First-principles data

Calculations on a (001) slab of neptunium dodecaboride (Fm-3m, no. 225) (3.7 Å film) with v2-sregTM yield a theoretical band gap of 0.00 eV.
Calculations on a (110) slab of MoNb₂Ti (Fm-3m, no. 225) (6.8 Å film) with HSE06 hybrid DFT yield a theoretical band gap of 0.00 eV.
With HSE03, we obtain for RhCuLaGe₂ (I-4m2, no. 119) a theoretical band gap of 0.00 eV.
Calculations on the (110) surface of Cs2AgIrCl6 (Fm-3m) (7.1 Å film) with sX-LDA yield a theoretical band gap of 2.16 eV.
Calculations on the (111) surface of MnSb2 (Pa-3) (7.5 Å film) with vdW-DF-cx yield a theoretical band gap of 0.00 eV.
With HSE06 hybrid DFT, we obtain for the (010) surface of YbBr2 (Pbcn) (8.1 Å film) a theoretical band gap of 3.05 eV.
Calculations on Cu₂Ag₄Fr₂Te₃S (Cm, no. 8) with HSE06 hybrid DFT (remark: doubtful: it relaxed to a cell whose proportions differ from the given one's by over 8%) yield a theoretical band gap of 2.81 eV.
With HSE06 hybrid DFT, we obtain for a (110) slab of Au₂Pd₈Te (C2/m, no. 12) (11.6 Å film) a theoretical band gap of 0.00 eV.
With HSE12s, we obtain for the (10-11) surface of Mo3N2 (R-3m) (7.3 Å film) a theoretical band gap of 0.00 eV.
With HSE06 hybrid DFT, we obtain for a (001) slab of Au₂Ni₄Si₇ (C2/m, no. 12) (7.5 Å film) a theoretical band gap of 0.00 eV.
Calculations on the (110) surface of Ta2MoPd (P4/mmm) (6.9 Å film) with r²SCAN+SOC yield a theoretical band gap of 0.00 eV.
Calculations on a thin (010)-oriented layer of Mg₂BN₂Br (about 10 Å thick) with vdW-DF3-opt2 yield a theoretical band gap of 2.19 eV.
Calculations on Sc4Zr (I4/m) with HSE06 hybrid DFT yield a theoretical band gap of 0.00 eV.
With HISS, we obtain for a (010) slab of CdAuKS₂ (P2/c, no. 13) (21.4 Å film) a theoretical band gap of 3.37 eV.
Calculations on Sc4SiGeS2 (P2/m) with DFT (PBEsol) yield a theoretical band gap of 0.00 eV.
Calculations on TlRbCsCl₅ (Imm2, no. 44) with optB88-vdW yield a theoretical band gap of 2.33 eV.